Simulation summary

ZrSn2PtSe8 (P2/m), P = 4 GPa by HSE06+D3 -> unit-cell edge length a 5.779 Å, b-axis length 7.317 Å, lattice constant c 6.486 Å, calculated density 6.996 g/cc, average nearest-neighbor distance 2.568 Å, minimum first-shell coordination distance d_min of Se 2.480 Å
SrI2 (strontium diiodide) (R-3m) by HSE06+D3 -> unit-cell edge length a 4.800 Å, lattice constant c 42.83 Å, calculated density 3.980 g/cc, average nearest-neighbor distance 3.293 Å; vs observed: SrI2 (Pbca): density = 4.54 g/cm³ (288 to 298 K)